Computed values

1. amorphous SiO2 with 4.1 OH per nm², bis(ethylbenzene)molybdenum adsorbed, 1.45 nm² cell: transition-state theory on r2SCAN+rVV10 (remark: not checked against measurements; one patch of a glass that a learned potential made; the slab has a lower form) kB T² d ln k_des/dT for molecular desorption at 250 °C 1.10 eV, log10 A (s⁻¹), molecular desorption, 250 °C 18.4, log10 of the molecular desorption rate constant in s⁻¹ at 150 °C 5.3, log10 of the molecular desorption rate constant in s⁻¹ at 250 °C 7.8, log10 of the molecular desorption rate constant in s⁻¹ at 350 °C 9.5, log10 of the molecular desorption rate constant in s⁻¹ at 450 °C 10.7
2. bare NiSi(010), in the setting Pnma, whose b is the shortest axis, C atom (in C3NiO3; bonded to O and Ni; one of 2 alike) of reacted Ni(CO)4 (split into C3NiO3 (on Ni and Si) and CO (on Ni)), coverage 0.89 per nm²: r2SCAN ΔSCF on r2SCAN+rVV10 geometries (remark: its lab check passed, but had no case like this; the thin slab distorts; the surface is metastable, as it has a lower form; other products may be lower) BE(C 1s) relative to the Fermi edge with single-line experimental calibration 286.24 eV